Simulation summary

With RPBE on rescaled r2SCAN geometries, we obtain for the Ru_Mo + N_i defect complex in cubic Mo (Im-3m, #229) (108-site cell, d_pair = 3.55 Å, 2 host neighbors in common, CN(N–Mo) = 6) (remark: not checked against measurements; the interaction reaches far, so further shells and periodic images may matter) an E_bind (> 0 attractive, < 0 repulsive) of 0.079 eV.
With rev-vdW-DF2 on r2SCAN+rVV10 geometries, we obtain for one Zr atom on defect-free freestanding single-layer InSe (remark: the same calculation in r2SCAN+rVV10 missed its lab check; a lower state that displaces an atom of the sheet isn't counted) an Eb at the lowest-energy site, relative to the free atom (positive = bound) of 4.38 eV.
Calculations on the Cl-O complex (substitutional Cl and off-center substitutional O on two Ni sites) in cubic NiAl (Pm-3m, #221) (structure type: CsCl, supercell: 108 sites, pair distance: 2.65 Å, site-to-site distance: 2.86 Å, shared host neighbors: 2, O coordination: 4 Al + 1 Ni) with PBEsol on rescaled r2SCAN geometries (remark: not checked against measurements; may include binding to the vacancy beside O; the interaction reaches far, so further shells and periodic images may matter) yield an E_bind (> 0 attractive, < 0 repulsive) of 0.482 eV.
With RPBE on rescaled r2SCAN geometries, we obtain for the Ni-S pair (Ni on Cu's site and S on Cu's site) in Cu (Fm-3m) (108-site supercell, 4.40 Å apart, on lattice sites 4.37 Å apart, sharing 2 host neighbours) (remark: the same calculation in r2SCAN missed its lab check on indium's pairs in Cu and Ag) an E_bind (> 0 attractive, < 0 repulsive) of 0.006 eV.
With RPBE on rescaled r2SCAN geometries, we obtain for the N-P pair (interstitial N and P on Ru's site) in Ru (P63/mmc) (96-site supercell, 1.67 Å apart, sharing no host neighbours, N beside 3 Ru) (remark: not checked against measurements; the interaction reaches far, so further shells and periodic images may matter) an E_bind (> 0 attractive, < 0 repulsive) of 1.082 eV.
Calculations on the H_i-O_i defect pair in cubic Co (Fm-3m, #225) (pair at 2.52 Å in a cell of 108 lattice sites, bridged by 2 host atoms, 6 Co in the first shell of H, 6 in that of O) with PBEsol on rescaled r2SCAN geometries (remark: not checked against measurements) yield an E_bind (> 0 attractive, < 0 repulsive) of -0.018 eV.
With HSE06+rVV10 on r2SCAN+rVV10 geometries, we obtain for one Cs atom on a free-standing 1H-MoSe2 monolayer with an Se tetravacancy, two adjacent sites vacant in both the top and bottom faces (remark: the same calculation in r2SCAN+rVV10 missed its lab check) an Eb at the lowest-energy site, relative to the free atom (positive = bound) of 3.47 eV, an ETS − E_free atom for penetration through the sheet of -1.23 eV, an energy at the most stable site relative to an adatom on the pristine sheet of -1.65 eV and an energy at the top of the pass-through path measured from the adatom state on the pristine monolayer of 0.59 eV.
Calculations on the Ti_Al + H_i defect complex in cubic Al (Fm-3m, #225) (supercell of 108 sites, pair distance 4.32 Å, 1 shared host neighbour, H with 4 neighbouring Al) with PBEsol on rescaled r2SCAN geometries (remark: not checked against measurements; may not be converged with the k-mesh) yield an E_bind (> 0 attractive, < 0 repulsive) of -0.015 eV.
Calculations on the Si-O complex (substitutional Si and off-center substitutional O on two Ir sites) in cubic Ir (Fm-3m, #225) (periodic simulation cell of 108 sites) with RPBE on rescaled r2SCAN geometries (remark: the same calculation in r2SCAN missed its lab check on indium's pairs in Cu and Ag; may include binding to the vacancy beside O; the interaction reaches far, so further shells and periodic images may matter) yield an Eb of the most stable configuration found (Eb > 0 for attraction) of 1.248 eV.
Calculations on one Ti atom on free-standing monolayer 1H-MoS2 with one S vacancy in the upper face, at 4% biaxial tension with rev-vdW-DF2 on r2SCAN+rVV10 geometries (remark: the same calculation in r2SCAN+rVV10 missed its lab check) yield an Eb at the lowest-energy site, relative to the free atom (positive = bound) of 5.78 eV, an ETS − E_free atom for penetration through the sheet of -2.95 eV, an energy at the most stable site relative to an adatom on the pristine sheet of -2.87 eV and an energy at the top of the pass-through path measured from the adatom state on the pristine monolayer of -0.04 eV.
With r²SCAN, we obtain for the H_i-O_i defect pair in cubic RuAl (Pm-3m, #221) (CsCl-type, supercell with 108 lattice sites) (remark: not checked against measurements) an Eb of the most stable configuration found (Eb > 0 for attraction) of 0.024 eV.
Calculations on one Sr atom on suspended single-layer 1H-MoS2 with one O substituting for S on the upper side with r2SCAN+rVV10 (remark: this method missed its lab check; may not be converged) yield an Eb at the lowest-energy site, relative to the free atom (positive = bound) of 2.78 eV, an ETS − E_free atom for penetration through the sheet of 5.40 eV, a most favorable site energy measured from bulk strontium of -0.80 eV, a transition-state energy of through-layer migration, bulk strontium as reference of 7.37 eV, an energy at the most stable site relative to an adatom on the pristine sheet of -1.02 eV and an energy at the top of the pass-through path measured from the adatom state on the pristine monolayer of 7.15 eV.